Computed values

Formula	Symmetry	Case	Theory	Remark	Result
CuAu-I ordered InGaAs$_{2}$	No. 115	Si–vacancy defect pair (Si$_\text{In}$–Va$_\text{Ga}$), an ordered alloy, in its lowest form at each charge	DD-r2SCAN	not checked against measurements	lowest principal value of the defect elastic dipole, q = -2, Fermi energy at the valence-band maximum (expansion positive) -13.4 eV; middle eigenvalue of the elastic dipole tensor, charge state -2, E$_{F}$ at the valence band maximum (positive for lattice expansion) -12.1 eV; maximum principal elastic dipole, charge -2, E$_{F}$ − E$_{VBM}$ = 0 (positive for expansion) -9.4 eV
cubic diamond (C)	-	N in an interstitial position (N$_\text{i}$), in its lowest form at each charge	r²SCAN	-	lowest principal value of the defect elastic dipole, q = +1, Fermi energy at the valence-band maximum (expansion positive) 8.4 eV; middle eigenvalue of the elastic dipole tensor, charge state +1, E$_{F}$ at the valence band maximum (positive for lattice expansion) 19.9 eV; maximum principal elastic dipole, charge +1, E$_{F}$ − E$_{VBM}$ = 0 (positive for expansion) 56.5 eV
bromellite (BeO)	-	B incorporated on the Be sublattice (B$_\text{Be}$), in its lowest form at each charge	HSE	not checked against measurements	lowest principal value of the defect elastic dipole, q = -1, Fermi energy at the valence-band maximum (expansion positive) 1.3 eV; middle eigenvalue of the elastic dipole tensor, charge state -1, E$_{F}$ at the valence band maximum (positive for lattice expansion) 4.8 eV; maximum principal elastic dipole, charge -1, E$_{F}$ − E$_{VBM}$ = 0 (positive for expansion) 17.2 eV
anatase (TiO$_{2}$)	-	C–vacancy defect pair (C$_\text{O}$–Va$_\text{O}$), in the lowest form on its migration path	HSE	a rival form or path lies close; not checked against measurements	lowest eigenvalue of the elastic dipole tensor in charge state 0 (positive for lattice expansion) 6.5 eV; median of the three elastic dipole tensor eigenvalues for the defect with charge 0 (positive when the crystal tends to expand) 10.8 eV; largest principal value of the elastic dipole tensor in charge state 0 (positive for lattice expansion) 12.6 eV
beta-Si$_{3}$N$_{4}$	No. 176	O–O defect pair (O$_\text{i}$–O$_\text{i}$), in its lowest form at each charge	r²SCAN	not checked against measurements	lowest principal value of the defect elastic dipole, q = -2, Fermi energy at the valence-band maximum (expansion positive) 7.3 eV; middle eigenvalue of the elastic dipole tensor, charge state -2, E$_{F}$ at the valence band maximum (positive for lattice expansion) 15.5 eV; maximum principal elastic dipole, charge -2, E$_{F}$ − E$_{VBM}$ = 0 (positive for expansion) 34.2 eV
α-quartz SiO$_{2}$	No. 154	B–vacancy defect pair (B$_\text{Si}$–Va$_\text{O}$), in its lowest form at each charge	r²SCAN	not checked against measurements	lowest principal value of the defect elastic dipole, q = +1, Fermi energy at the valence-band maximum (expansion positive) -6.8 eV; middle eigenvalue of the elastic dipole tensor, charge state +1, E$_{F}$ at the valence band maximum (positive for lattice expansion) -2.8 eV; maximum principal elastic dipole, charge +1, E$_{F}$ − E$_{VBM}$ = 0 (positive for expansion) 3.7 eV
bixbyite In2O3	Ia-3	Hg on In's site, in its lowest form at each charge	DD-r2SCAN	not checked against measurements	lowest principal value of the defect elastic dipole, q = +1, Fermi energy at the valence-band maximum (expansion positive) -1.7 eV; middle eigenvalue of the elastic dipole tensor, charge state +1, E$_{F}$ at the valence band maximum (positive for lattice expansion) 4.8 eV; maximum principal elastic dipole, charge +1, E$_{F}$ − E$_{VBM}$ = 0 (positive for expansion) 9.1 eV
wurtzite GaN	P63mc	O on N's site next to a vacancy of Ga, in its lowest form at each charge	DD-r2SCAN	not checked against measurements	lowest principal value of the defect elastic dipole, q = -2, Fermi energy at the valence-band maximum (expansion positive) 1.3 eV; middle eigenvalue of the elastic dipole tensor, charge state -2, E$_{F}$ at the valence band maximum (positive for lattice expansion) 2.6 eV; maximum principal elastic dipole, charge -2, E$_{F}$ − E$_{VBM}$ = 0 (positive for expansion) 5.3 eV
monoclinic ZrO2	P21/c	vacancy of O next to interstitial H, in its lowest form at each charge	r²SCAN	the supercell may bias an open shell's anisotropy; not checked against measurements	lowest principal value of the defect elastic dipole, q = -2, Fermi energy at the valence-band maximum (expansion positive) -3.8 eV; middle eigenvalue of the elastic dipole tensor, charge state -2, E$_{F}$ at the valence band maximum (positive for lattice expansion) 1.9 eV; maximum principal elastic dipole, charge -2, E$_{F}$ − E$_{VBM}$ = 0 (positive for expansion) 11.4 eV
Ga1 In1 O4 Zn1	No. 10	oxygen–zinc divacancy (Va$_\text{O}$–Va$_\text{Zn}$), with its cations ordered, in its lowest form at each charge	DD-r2SCAN	not checked against measurements	lowest eigenvalue of the elastic dipole tensor in charge state 0 (positive for lattice expansion) -3.8 eV; median of the three elastic dipole tensor eigenvalues for the defect with charge 0 (positive when the crystal tends to expand) 0.6 eV; largest principal value of the elastic dipole tensor in charge state 0 (positive for lattice expansion) 6.1 eV
diamond cubic Si	Fd-3m	N on Si's site next to Sn on Si's site, in its lowest form at each charge	r²SCAN	-	lowest principal value of the defect elastic dipole, q = -1, Fermi energy at the valence-band maximum (expansion positive) -13.8 eV; middle eigenvalue of the elastic dipole tensor, charge state -1, E$_{F}$ at the valence band maximum (positive for lattice expansion) -13.8 eV; maximum principal elastic dipole, charge -1, E$_{F}$ − E$_{VBM}$ = 0 (positive for expansion) 4.2 eV
hexagonal close-packed Ru	-	S at a substitutional site (S$_\text{Ru}$)	GGA-PBEsol	this method missed its lab check	P$_{min}$, lowest principal value of the elastic dipole tensor P$_{ij}$ (P > 0 for expansion) 0.6 eV; second-largest principal component of the elastic dipole tensor (positive if the defect expands the lattice) 0.6 eV; elastic dipole tensor, max. principal value (> 0 for expansion) 5.4 eV
HfSiO4	I41/amd	vacancy of O next to a vacancy of Si, in its lowest form at each charge	r²SCAN	not checked against measurements	lowest principal value of the defect elastic dipole, q = -2, Fermi energy at the valence-band maximum (expansion positive) 4.0 eV; middle eigenvalue of the elastic dipole tensor, charge state -2, E$_{F}$ at the valence band maximum (positive for lattice expansion) 5.9 eV; maximum principal elastic dipole, charge -2, E$_{F}$ − E$_{VBM}$ = 0 (positive for expansion) 15.3 eV
4H-SiC	P63mc	interstitial Li, in the lowest form on its migration path	HSE	a rival form or path lies close; not checked against measurements	lowest principal value of the defect elastic dipole, q = +1, Fermi energy at the valence-band maximum (expansion positive) 3.7 eV; middle eigenvalue of the elastic dipole tensor, charge state +1, E$_{F}$ at the valence band maximum (positive for lattice expansion) 8.2 eV; maximum principal elastic dipole, charge +1, E$_{F}$ − E$_{VBM}$ = 0 (positive for expansion) 8.2 eV
3C-GaP	-	Si–vacancy defect pair (Si$_\text{Ga}$–Va$_\text{Ga}$), in the lowest form on its migration path	HSE	not checked against measurements	lowest principal value of the defect elastic dipole, q = -2, Fermi energy at the valence-band maximum (expansion positive) -10.2 eV; middle eigenvalue of the elastic dipole tensor, charge state -2, E$_{F}$ at the valence band maximum (positive for lattice expansion) -9.6 eV; maximum principal elastic dipole, charge -2, E$_{F}$ − E$_{VBM}$ = 0 (positive for expansion) -8.4 eV
monoclinic HfO2	P21/c	Si on Hf's site next to a vacancy of Hf, in its lowest form at each charge	DD-r2SCAN	the supercell may bias an open shell's anisotropy; not checked against measurements	lowest principal value of the defect elastic dipole, q = -3, Fermi energy at the valence-band maximum (expansion positive) 2.6 eV; middle eigenvalue of the elastic dipole tensor, charge state -3, E$_{F}$ at the valence band maximum (positive for lattice expansion) 6.1 eV; maximum principal elastic dipole, charge -3, E$_{F}$ − E$_{VBM}$ = 0 (positive for expansion) 18.4 eV
cubic Sc$_{2}$O$_{3}$	No. 206	B in an interstitial position (B$_\text{i}$), in the lowest form on its migration path	r²SCAN	a rival form or path lies close; not checked against measurements	lowest principal value of the defect elastic dipole, q = +3, Fermi energy at the valence-band maximum (expansion positive) 9.9 eV; middle eigenvalue of the elastic dipole tensor, charge state +3, E$_{F}$ at the valence band maximum (positive for lattice expansion) 13.7 eV; maximum principal elastic dipole, charge +3, E$_{F}$ − E$_{VBM}$ = 0 (positive for expansion) 16.4 eV
2H-AlN	-	Zn–H defect pair (Zn$_\text{Al}$–H$_\text{i}$), in its lowest form at each charge	r²SCAN	not checked against measurements	lowest eigenvalue of the elastic dipole tensor in charge state 0 (positive for lattice expansion) 9.1 eV; median of the three elastic dipole tensor eigenvalues for the defect with charge 0 (positive when the crystal tends to expand) 9.1 eV; largest principal value of the elastic dipole tensor in charge state 0 (positive for lattice expansion) 13.1 eV
ZnTe	F-43m	interstitial H, in its lowest form at each charge	DD-r2SCAN	not checked against measurements	lowest principal value of the defect elastic dipole, q = +1, Fermi energy at the valence-band maximum (expansion positive) 5.1 eV; middle eigenvalue of the elastic dipole tensor, charge state +1, E$_{F}$ at the valence band maximum (positive for lattice expansion) 5.1 eV; maximum principal elastic dipole, charge +1, E$_{F}$ − E$_{VBM}$ = 0 (positive for expansion) 7.2 eV
ZB InP	-	P self-interstitial (P$_\text{i}$), in its lowest form at each charge	r²SCAN	-	lowest eigenvalue of the elastic dipole tensor in charge state 0 (positive for lattice expansion) 5.7 eV; median of the three elastic dipole tensor eigenvalues for the defect with charge 0 (positive when the crystal tends to expand) 8.8 eV; largest principal value of the elastic dipole tensor in charge state 0 (positive for lattice expansion) 15.7 eV
zinc-blende SiGe	-	germanium–silicon divacancy (Va$_\text{Ge}$–Va$_\text{Si}$), an ordered alloy, in its lowest form at each charge	DD-r2SCAN	the spin is unsure; not checked against measurements	lowest principal value of the defect elastic dipole, q = -3, Fermi energy at the valence-band maximum (expansion positive) -26.2 eV; middle eigenvalue of the elastic dipole tensor, charge state -3, E$_{F}$ at the valence band maximum (positive for lattice expansion) -14.5 eV; maximum principal elastic dipole, charge -3, E$_{F}$ − E$_{VBM}$ = 0 (positive for expansion) -12.9 eV
argutite (GeO$_{2}$)	-	oxygen divacancy (Va$_\text{O}$–Va$_\text{O}$), in its lowest form at each charge	r²SCAN	the supercell may bias an open shell's anisotropy; not checked against measurements	lowest principal value of the defect elastic dipole, q = +1, Fermi energy at the valence-band maximum (expansion positive) -5.0 eV; middle eigenvalue of the elastic dipole tensor, charge state +1, E$_{F}$ at the valence band maximum (positive for lattice expansion) 10.5 eV; maximum principal elastic dipole, charge +1, E$_{F}$ − E$_{VBM}$ = 0 (positive for expansion) 12.4 eV
diamond-cubic Ge	-	Ta at a substitutional site (Ta$_\text{Ge}$), in its lowest form at each charge	r²SCAN	-	lowest eigenvalue of the elastic dipole tensor in charge state 0 (positive for lattice expansion) 2.6 eV; median of the three elastic dipole tensor eigenvalues for the defect with charge 0 (positive when the crystal tends to expand) 4.4 eV; largest principal value of the elastic dipole tensor in charge state 0 (positive for lattice expansion) 5.6 eV
β-Ga$_{2}$O$_{3}$	-	Pt incorporated on the Ga sublattice (Pt$_\text{Ga}$), in its lowest form at each charge	DD-r2SCAN	the supercell may bias an open shell's anisotropy; not checked against measurements	lowest eigenvalue of the elastic dipole tensor in charge state 0 (positive for lattice expansion) 5.1 eV; median of the three elastic dipole tensor eigenvalues for the defect with charge 0 (positive when the crystal tends to expand) 6.2 eV; largest principal value of the elastic dipole tensor in charge state 0 (positive for lattice expansion) 12.6 eV